First-principles data

a free-standing (100) film of 6 cation layers cut from polar orthorhombic (Pca21) ZrO2, polar axis c, 1×2 cell, bare, doped with 1 Ce for Zr per 51 Å² cell, dopants in the second cation layer; r²SCAN+rVV10 (remark: not checked against measurements); doping energy per Ce atom, fluorite CeO₂ source and m-ZrO₂ sink 0.521 eV per Ce; E_vac offset change vs. undoped film (dopant-side face − far face) -0.06 eV
freestanding (100)-oriented HfO₂ thin film 6 cation layers thick, cut from the ferroelectric orthorhombic Pca2_1 phase, polarization along the c axis, 1×2 cell, bare, 1 Hf replaced by Ce per 51 Å² cell, dopants in the second cation layer; one-shot HSE06 on r²SCAN+rVV10 orbitals and geometries (remark: not checked against measurements); doping energy per Ce atom, fluorite CeO₂ source and m-HfO₂ sink 0.486 eV per Ce